β-Si3N4 (0001) facet functionalized with NH2 at 6.0/nm² and NH at 6.0/nm², Si atom (in H5N2Si; bonded to 2 H and N, and to N of the surface) of the adsorbed product of the step N-SiH2Cl* + N2H4 → N-SiH2(NHNH2)* + HCl (earlier: SiH2Cl2 binds at N-H and loses Cl as HCl), coverage 0.67 per nm²
functional: r2SCAN ΔSCF on r2SCAN+rVV10 geometries
remark: its lab check passed, but had no case like this; the product may have lower forms
core-level Si 2p3/2 binding energy (from the vacuum level of the adsorbate-free surface, calibrated to one measured line): 105.22 eV
core-level Si 2p3/2 binding-energy shift (relative to the substrate's own line): 0.55 eV
initial-state part of the Si 2p3/2 shift (relative to the substrate's own line): 0.01 eV
final-state (screening) part of the Si 2p3/2 shift (relative to the substrate's own line): 0.54 eV